interstitial Ga atom in the vicinity of the a-Al2O3/a-InGaZn4O7 interface, 4.7 Å into the amorphous Al2O3 from interface 1, bonded to 5 O at charge +3, bonded to 1 Al + 2 O at charge +1; hybrid DFT (HSE06) (remark: one site in one model; a metastable level; not converged with the cell's size; this method missed its lab check; includes rebonding); optical (vertical) transition level ε_opt(+1→+2) with respect to the valence band maximum of amorphous InGaZn4O7 0.47 eV; structural relaxation energy after vertical charging, q = +1 to q = +2 1.67 eV; mass-weighted displacement ΔQ between charge states +2 and +1 4.1 amu^½ Å
interstitial C near the interface of amorphous HfO2 on amorphous InGaZn4O7, 1.1 Å into the amorphous InGaZn4O7 from interface 2, bonded to 3 O at charge +4, bonded to 1 In + 2 O at charge 0; hybrid DFT (HSE06) (remark: one site in one model; one charge is only metastable; not converged with the cell's size; an unsure charge correction; its depth differs with its charge; this method missed its lab check; includes rebonding); optical (vertical) transition level ε_opt(+3→+4) with respect to the valence band maximum of amorphous InGaZn4O7 1.10 eV; structural relaxation energy after vertical charging, q = +3 to q = +4 3.31 eV; mass-weighted displacement ΔQ between charge states +4 and +3 18.0 amu^½ Å